First-principles data

According to RPBE, a single adatom of Ti at a step of type A (square microfacet) on Al(111) (remark: the same calculation in r2SCAN+rVV10 missed its lab check on metal adatoms; the adatom is metastable, as it's lower once it enters or rearranges the surface) has an energy change on adsorbing a free atom at the step's foot (negative if bound) of -4.043 eV.

According to r2SCAN+rVV10, a single Ag adatom at a triangular-microfacet step edge (B step) on the (111) face of Pt (remark: this method missed its lab check on metal adatoms; the slab's magnetism may be an artefact) has an energy change on adsorbing a free atom at the step's foot (negative if bound) of -3.511 eV.

According to DFT-PBEsol, a single adatom of Cr at a step of type A (square microfacet) on Rh(111) (remark: the same calculation in r2SCAN+rVV10 missed its lab check on metal adatoms) has an energy change on adsorbing a free atom at the step's foot (negative if bound) of -4.661 eV.